Simulation summary

formula & space group & theory & remark & energy of formation [eV per atom] \\
\hline
Mg2GaAl3O8 & R3m & r2SCAN & - & -3.08 \\
ordered Sn0.5Ge0.5C2 & No. 156 & PBEsol & - & 1.11 \\
ZrW2TiC4 & No. 12 & LDA & doubtful: it includes the strain energy of another functional's geometry & -0.50 \\
LaPtGaSi & No. 63 & LDA & - & -1.02 \\
CoPt2Cu & No. 123 & WC & - & -0.11 \\
ordered Hg0.5Cd0.5S & No. 160 & PBEsol & - & -0.40 \\
Y3Co2In3 & No. 189 & PBEsol & - & -0.36 \\
CuIn3 & P63/mmc & r2SCAN & - & 0.16 \\
Sc2Cr2CSi2 & C2/m & SevenNet-l3i5 (machine-learned potential) & doubtful: it relaxed to a cell whose proportions differ from the given one's by over 8% & -0.61 \\
NaMnVF6 & No. 149 & r2SCAN & - & -3.11 \\
BaAl2Ti2O8 & P-3 & r2SCAN & - & -3.35 \\
SrS3 & P-421m & PBEsol & - & -1.10 \\
SnZrS3Te & P3m1 & r²SCAN+rVV10 & - & -1.05 \\
Zr2Co2Li & No. 71 & PBEsol & - & -0.18 \\
SrTiB4 & P6/mmm & RPA@r²SCAN & - & -0.45 \\
Cd4Sn4Se7Te & Pmm2 & LDA & doubtful: it includes the strain energy of another functional's geometry & -0.27 \\
Cu2YMnSe4 & No. 121 & r2SCAN & - & -0.88 \\
SrPtCd6 & No. 123 & MACE-MPA-0 (machine-learned potential) & - & -0.24 \\
HfPd2 & No. 139 & PBEsol & - & -0.82 \\
Ti2CoAl3 & No. 166 & PBEsol & - & -0.43 \\
In2AsAl2P5 & No. 119 & OFR2 & - & -0.25 \\
ordered Mg0.5Cd0.5S & No. 156 & SCAN+rVV10 & - & -1.24 \\
Pb4CdSe5 & No. 71 & HSE06 & - & -0.60 \\
C16H8N2 & P-1 & r²SCAN+D3(BJ) & - & 0.05 \\
Cu2ZnGeS2Se2 & No. 1 & PBEsol & - & -0.41 \\
ZrAgGe & No. 139 & MACE-MPA-0 (machine-learned potential) & - & -0.47 \\
CsAsS3 & No. 71 & HSE06 & - & -0.57 \\
Ca2ZnGe & Fm-3m & RPA@r²SCAN & doubtful: it includes the strain energy of another functional's geometry & -0.42 \\
Zr4TaGe3 & No. 140 & vdW-DF3-opt1 & - & -0.77 \\
InNbPt2 & No. 123 & LDA & doubtful: it includes the strain energy of another functional's geometry & -0.51 \\
Ag3InAl2Se6 & No. 122 & SG4 & doubtful: it includes the strain energy of another functional's geometry & -0.45 \\
Ni5Cu2 & No. 71 & HSE06 & doubtful: it includes the strain energy of another functional's geometry & 0.01 \\